PBEsol run on α-cristobalite SiO2(101) with a single-silanol density of 4.9 nm⁻², band of the O-H stretch of weakly hydrogen-bonded OH2 bonded to Y (one mode per cell) at the reacting site after the step Y-O-H* + HfCl4 → Y-O-HfCl3* + HCl (earlier: YCp3 binds at O-H and loses Cp as CpH, then H2O replaces the grafted group's Cp with OH, releasing CpH (twice)), lateral cell size 1.6 nm² (remark: not checked against measurements; another conformer than in r2SCAN+rVV10; one OH had gained or lost an atom beforehand, which the equation doesn't show; the product may have lower forms; rough, from few k-points) finished: IIR per cell (in-plane, x + y) = 430 km/mol